First-principles data

1. CdCu2GeSSe3 [Cm]: r²SCAN EPC constant λ at a p-type doping level of 0.05 holes/atom (r2SCAN) 0.13, logarithmic average frequency of the Eliashberg function α²F(ω) from r2SCAN with 0.05 doped holes per atom 11.2 meV, T_c (anisotropic, r2SCAN, 0.05 holes/atom) 0.0 K, superconducting T_c at 0.05 holes/atom (r2SCAN) 0.0 K
2. Cu2CdGeTe2S2 [C2]: r²SCAN EPC constant λ at a p-type doping level of 0.05 holes/atom (r2SCAN) 0.22, logarithmic average frequency of the Eliashberg function α²F(ω) from r2SCAN with 0.05 doped holes per atom 11.4 meV, T_c (anisotropic, r2SCAN, 0.05 holes/atom) 0.0 K, superconducting T_c at 0.05 holes/atom (r2SCAN) 0.0 K
3. Hg3ZnS4 [P-43m]: r²SCAN EPC constant λ at a p-type doping level of 0.05 holes/atom (r2SCAN) 0.16, logarithmic average frequency of the Eliashberg function α²F(ω) from r2SCAN with 0.05 doped holes per atom 6.9 meV, T_c (anisotropic, r2SCAN, 0.05 holes/atom) 0.0 K, superconducting T_c at 0.05 holes/atom (r2SCAN) 0.0 K